According to PBEsol, MnHg2Ga2 [Fmmm] (-2.4% biaxial strain in the (001) plane) (remark: not the ground state) has a d_max from Hg to its first coordination shell of 2.909 angstrom and an ε_⊥ (normal to the (001) plane) of 1.510 %.
According to PBE, KHg2 [Imma, No. 74] (uniaxial strain ε = -2.4% along [100]) has a d_max from Hg to its first coordination shell of 3.232 angstrom and a mean ε_trans of 1.065 %.
According to r2SCAN, HgZn5Se6 [Pm, No. 6] (biaxial ε_∥ = +1%, (001) plane) has a d_max from Hg to its first coordination shell of 2.648 angstrom and an ε_⊥ (normal to the (001) plane) of -0.677 %.
According to r2SCAN, ordered Hg0.5Zn0.5S [Cm, No. 8] (uniaxial strain ε = -1.5% along [010]) has a d_max from Hg to its first coordination shell of 2.561 angstrom and a mean ε_trans of 0.468 %.
According to r2SCAN, MgZnHgTe3 [Imm2, No. 44] has a d_max from Hg to its first coordination shell of 2.838 angstrom.
At the PBEsol level, Ag2HgSiO4 [Pc, No. 7] (uniaxial strain ε = +0.8% along [010]) shows a d_max from Hg to its first coordination shell of 2.372 angstrom and a mean ε_trans of -0.362 %.
According to PBE, ordered Cd0.5Hg0.25Zn0.25Se [Cm, No. 8] (biaxial ε_∥ = +2%, (001) plane) has a d_max from Hg to its first coordination shell of 2.729 angstrom and an ε_⊥ (normal to the (001) plane) of -2.286 %.
According to PBE, ordered Pb3Hg0.5Zn0.5Se4 [P2/m, No. 10] (biaxial ε_∥ = +2.4%, (001) plane) has a d_max from Hg to its first coordination shell of 2.518 angstrom and an ε_⊥ (normal to the (001) plane) of -1.445 %.
At the PBE level, NiAg2Hg [C2/m, No. 12] (biaxial ε_∥ = -1.6%, (100) plane) shows a d_max from Hg to its first coordination shell of 3.105 angstrom.
At the r2SCAN level, CdHg2Zn2S5 [Imm2] (+0.75% biaxial strain in the (010) plane) shows a d_max from Hg to its first coordination shell of 2.569 angstrom and an ε_⊥ (normal to the (010) plane) of -0.673 %.
According to PBE+D3(BJ), Hg3S2Te [C2] (+1.2% biaxial strain in the (100) plane) has a d_max from Hg to its first coordination shell of 2.456 angstrom and an ε_⊥ (normal to the (100) plane) of -1.043 %.
At the PBEsol level, CdHgZn2S4 [Cm] (-2% biaxial strain in the (100) plane) shows a d_max from Hg to its first coordination shell of 2.512 angstrom and an ε_⊥ (normal to the (100) plane) of 1.568 %.